Simulation summary

When SrBaRu₂O₆ [Fm3̄m] is calculated with PBE (remark: doubtful), the largest atomic spin magnetic moment is 0.963 μB.
We ran r2SCAN on AgCuV₂O₆ [Cmcm] and found that its largest atomic spin magnetic moment is 0.520 μB.
When BaSr2Co3O6 [P6322] is calculated with r2SCAN, the largest atomic spin magnetic moment is 2.460 μB.
We ran PBE on Ca₂Mn₂N [P4/mmm] (+1% biaxial strain in the (001) plane, other dimensions held) (remark: doubtful: differences from other cells or methods may come from unequal k-meshes, smearings or other settings) and found that its largest atomic spin magnetic moment is 3.258 μB.
When Ba₂MnIn₂O₆ [I4/mmm] is calculated with PBE+U, the largest atomic spin magnetic moment is 4.150 μB.
When CdCoMn₄O₈ [F4̄3m] is calculated with PBE+U, the largest atomic spin magnetic moment is 4.080 μB.
When HfTi2VO8 [P2] (+1% uniaxial strain along [010]) is calculated with LDA, the largest atomic spin magnetic moment is 0.786 μB, the E_strained − E_unstrained is 0.549 meV/atom and the uniaxial stress (+ tensile, − compressive) is 1.592 GPa.
When BaCuB₂O₅ [C2] is calculated with PBE, the largest atomic spin magnetic moment is 0.590 μB.